DFT results

Compound  Symmetry  Case  Functional  Remark  Result
Si–N bond cleavage in Si(NH2)(OH)2-NH2 (silicon nitride cluster model) via acid hydrolysis with aqueous H3O⁺  -  3 further explicit waters, etchant at 1 mol/L, associative path  DLPNO-CCSD(T)/CBS//B3LYP-D4 plus ωB97M-V/SMD solvation  this method missed its lab check; in ωB97M-V/SMD it lies below a neighboring minimum, so is no barrier from that side  free energy of the hydrogen-transfer transition state TS2 with respect to the isolated reactants at 25 °C -4.7 kJ mol⁻¹; ΔG(TS3, 2 H transfers) vs. separated reactants at 25 °C 1.2 kJ mol⁻¹
diamond cubic Si  Fd-3m  interstitial Os, charge -1, spin 1/2, about D2d symmetry, nucleus: Si with 4 Si at 2.35 to 2.36 Å, 5.95 Å from the atom with the most spin, mean of 4 alike  PBEsol on HSE06 geometries  -  spin density integrated over the atom's Voronoi cell 0.001 electrons
amorphous HfO2 with 6.7 OH per nm²  -  reaction Hf(NEtMe)4 → HfC12H32N4(H)* (in which the surface's O-H bond parts, with what it took from the surface in brackets; Hf(NEtMe)4 = tetrakis(ethylmethylamido)hafnium) at a full inhibitor layer of acetylacetone (enol) (bound by Hacac + OH* → C5H7O2* + H2O; 3.3 per nm²), less one molecule per cell,, 1.19 nm² cell, gas at 10 Pa  transition-state theory on HSE06-D3(BJ)//r2SCAN+rVV10  not checked against measurements; crowded by its periodic images; one patch of a glass that a learned potential made; with estimated vibrations  log10(k/s⁻¹) from the adsorbed state at 250 °C -1.3
substitutional O on the B site (O_B) in freestanding monolayer h-BN  -  -  r2SCAN+rVV10+SOC  the same atoms are lower as another defect; the conduction band edge is a weakly bound state; such values missed their lab check  (+/0) charge transition level below the CBM 5.45 eV; (0/−) charge transition level below the CBM 2.15 eV
CaCu5  P6/mmm  r2SCAN structure  HSE06  -  ρ₀λ product along a (constant mean free path approximation) 12.4 ×10⁻¹⁶ Ω m²; resistivity–mean free path product for transport along c, constant-λ approximation 6.63 ×10⁻¹⁶ Ω m²; ρλ (constant λ, from direction-averaged σ) 9.62 ×10⁻¹⁶ Ω m²
CHC* dissociation into CH* and C* on the Hf/N-terminated HfN(100) surface  -  -  harmonic transition-state theory on RPBE//rev-vdW-DF2  the program warned about an electronic state  log10(kf/s⁻¹) at 200 °C -18.3; log10(kf/s⁻¹) at 300 °C -12.9; log10(kf/s⁻¹) at 400 °C -9.1; log10 of the site-normalized backward rate constant in s⁻¹ at unit coverages, 300 °C 4.2
reaction Ni(dmap)2(g) + SiH2Cl2(g) → NiSi(s) + 2 CH3N(CH3)CH2C(CH3)O(g) + H2(g) + 2 HCl(g)  -  dmap: 1-dimethylamino-2-propoxide  ωB97M(2) with measured sublimation enthalpies and rev-vdW-DF2's formation energy of the solid  the same calculation in ωB97M-V missed its lab check  ΔHr at 298 K 2.00 eV
the gas-phase oxidative addition Mo(CO)5 + CH4 → MoH(CH3)(CO)5  -  -  ωB97M-V//ωB97X-D3(BJ)  this method missed its lab check on activation energies  ΔH‡(298 K) relative to separated reactants on the singlet surface 94.1 kJ mol⁻¹
the reaction Mo(acac)2* + O* → Mo(acac)* + CH3C(O)2CHC(CH3)O* on Mo(321)  -  acac: acetylacetonate  harmonic transition-state theory on RPBE//rev-vdW-DF2  a much lower path may exist; only an estimate, as no saddle converged  lg(kf/s⁻¹) at 200 °C, site-normalised, unit coverages -8.2; lg(kf/s⁻¹) at 300 °C, site-normalised, unit coverages -4.3; lg(kf/s⁻¹) at 400 °C, site-normalised, unit coverages -1.6; log10 of the site-normalized backward rate constant in s⁻¹ at unit coverages, 300 °C -4.8
dissociative ionization of gas-phase SeF5 by electron impact to give SeF4⁺ + F + 2e⁻  -  -  B2GP-PLYP-D3(BJ)//ωB97X-D3(BJ)  not checked against measurements  0 K thermochemical threshold energy 13.62 eV
SiO2(101) (α-cristobalite, 4.9 single silanols/nm²)  -  reaction O-Zr(C5H5)(NMe2)2* + NH2 → O-Zr(C5H5)(NMe2)(NMeCH2)* + NH3 (hydrogen abstraction by a radical; following O-H* + ZrCp(NMe2)3 → O-Zr(C5H5)(NMe2)2* + HNMe2; the grafted Zr is bonded to one O of the surface), 1.63 nm² cell  r2SCAN+rVV10  not checked against measurements; no other adsorption site was searched  pre-reaction adsorption energy (negative = energetically favorable) -0.21 eV
an isolated pair of neutral Rh and Cd atoms  -  lowest electronic state found, head-on collision, by centre-of-mass energy  scalar-relativistic Hartree-Fock  not checked against measurements  classical turning point at 1 eV 2.323 Å; classical turning point at 3 eV 2.087 Å; classical turning point at 10 eV 1.796 Å; classical turning point at 30 eV 1.513 Å; classical turning point at 100 eV 1.206 Å; classical turning point at 300 eV 0.943 Å
ZnInGaO4  R3m  In-site Be, ordered model, charge -1, Be relaxed off the site, no free-carrier scattering, 1e20 defects/cm³, averaged over directions  PBEsol (partly with r2SCAN force constants) + T-matrix and Boltzmann transport  the same calculation in r2SCAN missed its lab check on dopants that give free carriers; the defect's scattering is probably a little low; the real, disordered material conducts heat much less well; probably a little high, from the phonon mesh  phonon thermal conductivity degradation (T = 300 K) 18 %; excess thermal resistivity at 300 K 9.6 m K/kW
the gas-phase dissociative ionization e⁻ + RuI2(CO) → RuI(CO)⁺ + I + 2 e⁻  -  -  PBE0-D3(BJ)//ωB97X-D3(BJ)  not checked against measurements; includes a large, rough spin-orbit shift  0 K thermochemical threshold energy 10.62 eV
CH2N(ads) → HCN(ads) + H(ads) on tetragonal MoSi2(110) (Mo/Si termination)  -  -  harmonic transition-state theory on r2SCAN+rVV10//rev-vdW-DF2  the same calculation in rev-vdW-DF2 missed its lab check on barriers  log10(kf/s⁻¹) at 200 °C 3.2; log10(kf/s⁻¹) at 300 °C 4.9; log10(kf/s⁻¹) at 400 °C 6.1; log10 of the site-normalized backward rate constant in s⁻¹ at unit coverages, 300 °C 6.2
Ru(0001), with a quarter layer of O in hcp hollows (2×2)  -  reacted SiBr4 (split into Br2Si (on O and Ru) and 2 × Br (on Ru)), coverage 0.99 per nm²  r2SCAN on r2SCAN+rVV10 geometries  other products may be lower  post-adsorption work function φ 5.38 eV
gaseous GaCl(NEt2)  -  name: chloro(diethylamido)gallium  ωB97M-V//ωB97X-D3(BJ)  not checked against measurements; the ion is at best metastable  adiabatic IP 6.68 eV
reaction Rh(C2H4)2(acac)(g) + 14 HCOOH(g) → Rh(s) + 23 CO(g) + 29/2 H2(g) + 7 H2O(g)  -  acac: acetylacetonate  CCSD(T) with measured sublimation enthalpies  -  ΔHr at 298 K 12.96 eV
Mg_Al substitutional defect at the 180° DW on (21-30) in wz-AlN  -  an IDB* with a kink every 2½ cells, whose step moves those kinks, at -2% biaxial strain across the polar axis, charge -1, one defect per 81 Å² of wall  LDA on r2SCAN+rVV10 geometries  not checked against measurements  pristine-wall migration barrier for the same area of wall 1.209 eV
CHOH(a) → HCO(a) + H(a) on the Ir(111) facet  -  -  optB88-vdW//rev-vdW-DF2  not checked against measurements  reaction energy E_rxn, non-interacting separate adsorbates -0.29 eV
w-AlN  -  N vacancy, charge 0, spin 1/2, about Cs symmetry, nucleus: N with 4 Al at 1.88 to 1.90 Å, 4.82 Å from the atom with the most spin, mean of 2 alike  r2SCAN on HSE06 geometries  -  ¹⁴N nuclear quadrupole coupling constant 0.19 MHz; spin density integrated over the atom's Voronoi cell 0.038 electrons
W(CO)6 adsorbed on W(110)  -  -  rev-vdW-DF2  -  d_min(O–W), adsorbate O to surface W 2.31 Å; longest W-C bond length in the adsorbate 2.07 Å; longest C-O bond length in the adsorbate 1.17 Å
isolated Cu adatom on Cu(100) with 0.25 ML of Pb substituted into the surface layer  -  -  PBEsol  not checked against measurements; the adatom is metastable, as it's lower once it enters or rearranges the surface; the added element's arrangement is assumed  adatom migration barrier for hopping in the most favorable direction 0.459 eV; Ea (exchange mechanism, adatom with surface atom) 0.322 eV
gas-phase ligand exchange Pt(acac)2 + Si2H6 → PtH(acac) + CH3C(O)CHC(CH3)OSiH2SiH3  -  acac: acetylacetonate  ωB97X-D3(BJ)  -  ΔSTS (298 K, 1 bar, singlet, step 2 of 2, vs. separated reactants) -155.5 J/(mol K); ΔE_ZPE (separated reactants → transition state of singlet step 2 of 2) 4.7 kJ mol⁻¹
reaction Ti(CH3NCH2)(N(CH3)2)3* → Ti(N(CH3)2)3* + CH3NCH2* on Al-terminated γ-TiAl(110)  -  -  harmonic transition-state theory on RPBE//rev-vdW-DF2  may include the slab's own magnetism; a lower path, on which other bonds change too, may exist  log10(kf/s⁻¹) at 200 °C 9.7; log10(kf/s⁻¹) at 300 °C 10.4; log10(kf/s⁻¹) at 400 °C 10.9; log10 of the site-normalized backward rate constant in s⁻¹ at unit coverages, 300 °C 0.3
pair of neutral Xe and Cs atoms in vacuum  -  lowest electronic state found, positive if the Cs end is positive  scalar-relativistic r2SCAN  -  dipole moment with the atoms 3.75 Å apart -1.82 D; dipole moment with the atoms 4 Å apart -1.65 D
a-HfF4  -  ligand transfer F* + SiCl4 → Cl* + SiFCl3, which hands Cl to a top Hf atom (originally bonded to 6 F), 1.39 nm² cell  transition-state theory on r2SCAN+rVV10  this method missed its lab check on barriers; one site of one small amorphous model  log10(rate/s⁻¹) per free site, from the gas at 1 Torr and 150 °C -1.8; log10(rate/s⁻¹) per free site, from the gas at 1 Torr and 250 °C -1.4; log10(rate/s⁻¹) per free site, from the gas at 1 Torr and 350 °C -1.1; log10 of the kinetic constant in s⁻¹ for the adsorbed molecule passing over the barrier at 150 °C 3.7; log10 of the kinetic constant in s⁻¹ for the adsorbed molecule passing over the barrier at 250 °C 5.1; log10 of the kinetic constant in s⁻¹ for the adsorbed molecule passing over the barrier at 350 °C 6.0
polar orthorhombic Pca2_1 phase of HfO2 with 12.5% of its cations replaced by Al clustered on neighbouring sites and 3.12% of its O sites vacant for charge compensation  -  stress-free, Hf28Al4O62 cell  PBEsol  -  direction-averaged clamped-strain static permittivity 21.2; static relative permittivity εr along the long axis a at constant strain 18.4; κ along b (static, fixed strain) 22.8; static relative permittivity εr along the polar c-axis at constant strain 22.4
hydroxylated bixbyite In2O3(111) (3.4 bridging OH nm⁻²)  -  reaction O-H* + Hf(NMe2)4 → O-Hf(NMe2)3* + HNMe2 (first ligand exchange), 1.78 nm² cell  r2SCAN+rVV10  not checked against measurements  ΔE_ads before reaction (negative if bound) -2.23 eV; E_rxn (separated products vs. separated reactants) -1.89 eV; reaction energy ΔE, separated reactants → separated products, at the most favorable site found -2.00 eV; ΔE_rxn from the separated reactants to the adsorbed products, prior to desorption -2.21 eV; desorption energy of the gaseous product 0.32 eV
zinc-blende GaAs  F-43m  Fe on Ga's site  HSE06  this method missed its lab check on levels  E_ZPL (electron capture, initial charge 0) 0.98 eV
gas-phase reaction cyclo[C(CH2CH3)(SiI3)CHCHCHCH] → EtCp + SiI3  -  -  a collision-limit estimate on PBE0-D3(BJ) with Lindemann falloff  not checked against measurements  log10 of the upper limit to the rate constant in s⁻¹ at 300 °C in 100 Pa of N2 -2.1
a-Ga2O3  -  O atom (bonded to 3 Ga; 3.78 Å from the defect) at an O vacancy (charge +2; the missing O was bonded to 3 Ga; nearest metals Ga at 2.6 Å, Ga at 2.8 Å, Ga at 2.8 Å, Ga at 3.0 Å and Ga at 3.2 Å)  LAK on r2SCAN geometries  such values missed their lab check; a learned potential made the glass  C_Q(¹⁷O) 4.67 MHz